Simulation summary

baddeleyite-type hafnium oxide, Auᵢ, total spin moment of 1 μB in the +2 charge state and 0 μB in the +1 charge state; DD-r2SCAN (remark: one charge is never the lowest (negative U); one vibration describes it poorly; such values missed their lab check); Huang–Rhys S of the final charge state +2 after a vertical transition at the geometry of charge state +1: 130; accepting-mode phonon energy ħΩ for charge state +2, along the +2/+1 configuration coordinate: 12 meV; Huang–Rhys S of the final charge state +1 after a vertical transition at the geometry of charge state +2: 120; accepting-mode phonon energy ħΩ for charge state +1, along the +2/+1 configuration coordinate: 12 meV; PL FWHM (0 K, electron capture, initial charge +2): 0.39 eV
alpha-quartz SiO2 (space group P3221), Cd on Si's site, net spin 0 μB at charge 0 and 1 μB at charge -1; HSE06 hybrid DFT (remark: it has rearranged away from the named sites; a lower electronic state was found; one vibration describes it poorly; such values missed their lab check); Huang–Rhys S of the final charge state 0 after a vertical transition at the geometry of charge state -1: 55; accepting-mode phonon energy ħΩ for charge state 0, along the 0/-1 configuration coordinate: 46 meV; Huang–Rhys S of the final charge state -1 after a vertical transition at the geometry of charge state 0: 190; accepting-mode phonon energy ħΩ for charge state -1, along the 0/-1 configuration coordinate: 24 meV